Compound & Symmetry & Functional & Result \\
\hline
PbV$_{6}$O$_{11}$ & Cc & r2SCAN+U & V$_{zz}$ at the Pb nucleus -20.7 ×10²¹ V/m²; EFG asymmetry parameter η at the Pb site 0.18 \\
LiBC$_{4}$N$_{4}$ & P$\bar{4}$3m & r2SCAN + spin-orbit coupling & valence-band spin splitting 0.00 meV; CB split-off energy 0.010 eV; conduction-band spin splitting Δ$_{c}$ 0.00 meV \\
Ti$_{4}$VN$_{5}$ & C2/m & r2SCAN & V/N 9.4 Å^3/atom \\
C9H16O & P31 & r2SCAN+rVV10 shifted to the HSE06 gap & long-wavelength refractive index 1.61; electronic dielectric constant 2.58; refractive index n (λ = 589 nm) 1.62; double refraction at long wavelengths 0.010; Δn(589 nm) 0.011; V-number 69 \\